1. an O vacancy near the interface of SiO2 on Si(001), 1.5 Å into the amorphous SiO2 from interface 2, at a site bonded to 2 Si: r²SCAN (remark: one site in one model; shallow levels aren't counted) stable charge state throughout the Si band gap 0.00 e